First-principles data

DFT (PBEsol) gives AgScSeSrTe2 (Cmcm) a volume of 26.1 Å³/atom. DFT (PBEsol) gives CoPtSi (P4/nmm) a volume of 12.5 Å³/atom. r2SCAN meta-GGA predicts that Hf6VZn5 (Cmmm) (remark: doubtful) has a volume of 17.9 Å³/atom. r2SCAN meta-GGA predicts that CoIrTe2Y7 (Cm) has a volume of 26.7 Å³/atom. r2SCAN meta-GGA gives Lu2Pd6Sc3Y (Immm) a volume of 19.2 Å³/atom. DFT (PBEsol) predicts that antiperovskite OSnSr3 has a volume of 26.5 Å³/atom. PET-OMat-S (machine-learned potential) gives Mg3Pt2 (C2/m) a volume of 18.8 Å³/atom. DFT (PBEsol) gives K3Li4RbTe4 (I4mm) a volume of 29.7 Å³/atom. PET-MAD-S 1.6 (machine-learned potential) predicts that HgS2Zn (Pmn2_1) has a volume of 22.6 Å³/atom. PET-OMat-S (machine-learned potential) gives UPdSn (P63/mmc) a volume of 20.9 Å³/atom. r2SCAN meta-GGA predicts that La2O5Se2Ta2 (I4/mmm) has a volume of 17.7 Å³/atom. HSE06 hybrid DFT predicts that Mg4Se5Te3Zn4 (P1) has a volume of 27.0 Å³/atom.